Calculated properties

TlKSe3 (Cmc21, #36); TPSS; directional harmonic mean hole mass ⟨1/mh*⟩⁻¹ 0.932 m_e
PtCoMoTa (Pmmm, #47); PET-OMat-S (machine-learned potential) (remark: without LO-TO splitting); top zone-centre optical mode 229 cm^-1
Ca2Sr2I3Br5 (Cm, #8); HSE06+D3; highest Γ-point phonon frequency of the simulation cell 206.3 cm^-1; formation energy referenced to the P2/m phases of SrCaI4 and SrCaBr4 2.779 meV/atom
HgPb3SeTe3 (Amm2, #38); PET-MAD-S 1.6 (machine-learned potential); E_f -0.43 eV per atom
In2Ga2As3Sb (P3m1); DFT-r2SCAN; cell volume per atom 27.2 Å^3/atom
Pd2YLaMg2Si4 (C222, #21); vdW-DF3-opt2; calculated bandgap 0.00 eV
TlCs4Br5 (I4, #79); LAK (remark: doubtful); directional harmonic mean hole mass ⟨1/mh*⟩⁻¹ 2.196 m_e
MgBa2S3 (P-3m1, #164); PET-MAD-S 1.6 (machine-learned potential); K0 53 GPa
CoAsTe (Pmn21, #31); r2SCAN-L; near-Fermi-level density of states (DOS, window half-width ≈ 0.2 eV) 0.245 states/eV per atom
lithium zinc phosphide (LiZnP) (P63mc, #186); DFT-PBEsol; E_f -0.53 eV per atom
Pt2SnTiS7Te (Cm, #8); DFT-PBEsol; E_f -0.61 eV per atom
BiPd4Pt (C2/m, #12); optB86b-vdW; cell volume per atom 16.5 Å^3/atom
GePtO4 (Cmmm, #65); MACE-MPA-0 (machine-learned potential); cell volume per atom 10.7 Å^3/atom
TaCs3S2Se2 (Fmm2, #42); DFT-HSE06; calculated minimum direct band gap 3.411 eV
PtPdSe4 (P21/c), +4.5% biaxial strain in the (001) plane; M06-2X (remark: doubtful); calculated minimum direct band gap 3.248 eV
RhIrMo2 (P4/mmm, #123); DFT-HSE06; single-crystal elastic constant C13 208.1 GPa; single-crystal elastic constant C33 584.5 GPa; single-crystal elastic constant C44 226.4 GPa; isotropic Poisson ratio (VRH) 0.256; aggregate compressional wave velocity VP 6.452 km s⁻¹; aggregate shear-wave velocity VS 3.695 km s⁻¹
Zn2GeSiP4 (I-42m, #121), with the lattice vectors of Zn2GeSiAs4; DFT-HSE06; calculated minimum direct band gap 0.834 eV
Mg5CaP4 (P-3m1, #164), (0001)-plane biaxial strain: +2.4%; SevenNet-l3i5+D3(BJ) (machine-learned potential); softest optical mode frequency at q = 0 (negative if unstable) 84.36 cm^-1
Cu2HgCd2S5 (R3m, #160); HISS; cell volume per atom 21.8 Å^3/atom
TlSeS (P21/c, #14); r2SCAN+D3(BJ); calculated bandgap 0.80 eV
barium orthosilicate (Ba2SiO4) (Fddd, #70); DFT-HSE06; calculated bandgap 5.60 eV
AuCuSr4 (P4/mmm, #123); LAK (remark: doubtful: it includes the strain energy of another functional's geometry); E_f -0.22 eV per atom
ordered BaSe0.5S2.5 (C2, #5); r2SCAN+D3(BJ); calculated bandgap 1.15 eV
Mg2BN2I (C2/c, #15); DFT-r2SCAN (remark: without LO-TO splitting); top zone-centre optical mode 1720 cm^-1
Zn2Sn2AsBi3 (C2, #5); DFT-PBEsol; cell volume per atom 31.5 Å^3/atom
Ni2ZrSi2 (I4/mmm, #139), +1.5% axial strain in the [001] direction; DFT-HSE06; calculated bandgap 0.00 eV
HfSi2C3 (P3m1, #156); TASK (remark: doubtful); electron effective mass m* 0.74 m_e
SnHfSe4 (P-3m1, #164), (2,2) superlattice; rVV10 (remark: doubtful); c-axis lattice thermal conductivity at room temperature 0.728 W/m·K
TaCuNa2S4 (I-42m, #121); DFT-PBEsol; directional harmonic mean hole mass ⟨1/mh*⟩⁻¹ 1.592 m_e; single-crystal elastic constant C11 50.72 GPa; single-crystal elastic constant C12 34.87 GPa; single-crystal elastic constant C13 32.76 GPa; single-crystal elastic constant C33 65.46 GPa
InYK2O4 (P2/m, #10); DFT-PBEsol; static dielectric constant ε0 13.0
CuAuCdSiTe4 (I-4); DFT-r2SCAN; cell volume per atom 29.4 Å^3/atom
TlAlK2Te4 (I-42m, #121); DFT (LDA); E_f -0.69 eV per atom